According to PBEsol+DMFT, tetragonal Fe$_2$B (I4/mcm, #140) has a max. long-lived d moment (PM state) of 0.860 μB, a largest instantaneous d-electron local moment of 1.931 μB and a quasiparticle mass enhancement 1/Z of 2.106.

According to PBEsol+DMFT, MnGa2SbO8 (Cmmm) (at 15 GPa) has a max. long-lived d moment (PM state) of 2.212 μB and a largest instantaneous d-electron local moment of 2.622 μB.